Simulation summary

1. the gas-phase reaction Si(OMe)3(Me-amd) → Si(OMe)3 + Me-amd, Me-amd: N,N'-dimethylacetamidinato: PBE0-D3(BJ) shortest Si-N distance to the leaving group in the reactant geometry 1.750 Å, longest Si-N contact to the leaving ligand before dissociation, in the reactant 2.677 Å, total Wiberg-Mayer bond index to the leaving ligand 0.81, relaxed force constant of the bond that breaks 366 N/m, q_Bader(LG), reactant (LG = leaving group) -0.76 e, electronic dissociation energy with fragments kept at their geometries in the reactant 461 kJ mol⁻¹
2. gas-phase reaction SiCl3(Me-amd) → SiCl3 + Me-amd, Me-amd: N,N'-dimethylacetamidinato: PBE0-D3(BJ) shortest Si-N distance to the leaving group in the reactant geometry 1.795 Å, longest Si-N contact to the leaving ligand before dissociation, in the reactant 1.955 Å, total Wiberg-Mayer bond index to the leaving ligand 1.09, q_Bader(LG), reactant (LG = leaving group) -0.72 e, electronic dissociation energy with fragments kept at their geometries in the reactant 510 kJ mol⁻¹